First-principles data

We ran HSE06 on r2SCAN+rVV10 geometries on antipolar orthorhombic (Pbca) Hf0.5Zr0.5O2 with La on 6.25% of the cation sites, Gd on 6.25% of the cation sites and compensating vacancies on 3.12% of the O sites (stress-free, one quasi-random Hf14Zr14La2Gd2O62 cell) (remark: not checked against measurements) and found that its energy relative to the polar Pca21 phase is 2.7 meV per formula unit.
When (Sc, Cl)-codoped ZrO₂ in the antipolar Pbca structure (3.12% cation and 1.56% anion substitution, respectively) (fully relaxed Zr₃₁ScO₆₃Cl supercell, one special quasi-random structure) is calculated with r2SCAN meta-GGA (remark: not checked against measurements), the energy relative to the polar Pca21 phase is -10.9 meV per formula unit.
We ran DFT-LDA on Pr:HfO₂ in the antipolar Pbca phase, 6.25 cation% Pr, with compensating V_O on 1.56% of O sites (fully relaxed Hf₃₀Pr₂O₆₃ supercell, one special quasi-random structure) (remark: not checked against measurements) and found that its energy relative to the polar Pca21 phase is -9.0 meV per formula unit.
When P42/nmc tetragonal ZrO₂ containing 3.12% strontium and 3.12% tungsten on the metal sites (fully relaxed Zr₃₀SrWO₆₄ supercell, one special quasi-random structure) is calculated with DFT (PBEsol) (remark: the same calculation in r2SCAN+rVV10 missed its lab check), the energy relative to the polar Pca21 phase is 10.6 meV per formula unit.
We ran r2SCAN meta-GGA on P42/nmc tetragonal ZrO₂ containing 6.25% lanthanum and 3.12% tungsten on the metal sites (fully relaxed Zr₂₉La₂WO₆₄ supercell, one special quasi-random structure) (remark: the same calculation in r2SCAN+rVV10 missed its lab check) and found that its energy relative to the polar Pca21 phase is -5.2 meV per formula unit.
We ran r2SCAN meta-GGA on P42/nmc tetragonal Hf₀.₅Zr₀.₅O₂ containing 6.25% strontium and 6.25% tungsten on the metal sites (fully relaxed Hf₁₄Zr₁₄Sr₂W₂O₆₄ supercell, one special quasi-random structure) (remark: the same calculation in r2SCAN+rVV10 missed its lab check; the tetragonal cell is distorted, and is tetragonal only on average) and found that its energy relative to the polar Pca21 phase is -9.9 meV per formula unit.
We ran DFT-LDA on monoclinic (P21/c) HfO2 with Mg on 3.12% of the cation sites and Nb on 6.25% of the cation sites (stress-free, one quasi-random Hf29Nb2MgO64 cell) (remark: not checked against measurements) and found that its energy relative to the polar Pca21 phase is -47.8 meV per formula unit.
We ran r2SCAN meta-GGA on monoclinic (P21/c) Hf0.75Zr0.25O2 with Sc on 6.25% of the cation sites and compensating vacancies on 1.56% of the O sites (stress-free, one quasi-random Hf23Zr7Sc2O63 cell) (remark: not checked against measurements) and found that its energy relative to the polar Pca21 phase is -58.3 meV per formula unit.